Calculated properties

| crystal | system | method | remark | harmonic vibrational frequency (intensity-weighted average) [cm-1] | harmonic wavenumber after deuteration (H → D) [cm-1] |
|---|---|---|---|---|---|
| clean Si(111)-2×2 with adatoms | band of the antisymmetric deformation of SiH3 bonded to Si (2 modes per cell) at the reacting site after the step SiH4(g) → SiH3* + H* (at an adatom and the nearest rest atom (bare Si and bare Si)), 1.5 nm² cell | r²SCAN+rVV10 | the product may have lower forms | 933 | 669 |